We ran r2SCAN+SOC on Si-site As (6-fold site) in Hf2Ni12Si7 [P-3, no. 147] (sublattice concentration 1/14) (remark: doubtful: it includes the strain energy of another functional's geometry) and found that its ΔE_sub is 0.41 eV.

We ran mBEEF on Si-site Al in MgScAu2Si2 [Amm2, no. 38] (sublattice concentration 1/8) (remark: doubtful: it includes the strain energy of another functional's geometry) and found that its ΔE_sub is -0.04 eV.

When P-site Sn (site 1 of 5) in ordered In0.375Ga0.625P [Amm2, no. 38] (sublattice concentration 1/16) is calculated with MACE-MPA-0+D3(BJ) (machine-learned potential), the ΔE_sub is 1.31 eV.

We ran r²SCAN on Sc-site Zr in BaScAu [P4/nmm, no. 129] (sublattice concentration 1/8) and found that its ΔE_sub is 0.48 eV.